Task: estimate the PBE0-D3(BJ)/SMD//B3LYP-D4 with 12 explicit outer waters result for the aqueous equilibrium [Ag(H2O)4]⁺ + S2O3²⁻ ⇌ [Ag(S2O3)(H2O)]⁻ + 3 H2O (ligand, in any protonation state: thiosulfate) (remark: the same calculation in ωB97M-V/SMD missed its lab check; the method's mean absolute error on like measurements is 2.2 log units).
Answer: common logarithm of the equilibrium binding constant at 25 °C 8.7

Q: What does ωB97M-V/SMD//B3LYP-D4 with no outer waters give for the aqueous equilibrium [Ca(H2O)9]²⁺ + C4H4O6²⁻ ⇌ [Ca(C4H4O6)(H2O)5] + 4 H2O (ligand, in any protonation state: L-tartrate) (remark: this method missed its lab check; the method's mean absolute error on like measurements is 8.1 log units)?
A: The common logarithm of the equilibrium binding constant at 25 °C is 10.2 and the standard molar Gibbs energy of reaction at 25 °C is -58.0 kJ mol⁻¹.

Q: What does ωB97M-V/C-PCM//B3LYP-D4 with no outer waters give for the aqueous equilibrium [Ni(H2O)6]²⁺ + C3H6NO3⁻ ⇌ [Ni(C3H6NO3)(H2O)4]⁺ + 2 H2O (ligand, in any protonation state: L-serinate) (remark: the same calculation in ωB97M-V/SMD missed its lab check)?
A: The common logarithm of the equilibrium binding constant at 25 °C is 18.8.

Q: What does ωB97M-V/C-PCM//B3LYP-D4 with no outer waters give for the aqueous equilibrium [Ru(NH2OH)(H2O)5]²⁺ + NH2OH ⇌ [Ru(NH2OH)2(H2O)4]²⁺ + H2O (ligand, in any protonation state: hydroxylamine) (remark: the same calculation in ωB97M-V/SMD missed its lab check)?
A: The common logarithm of the equilibrium binding constant at 25 °C is 7.6.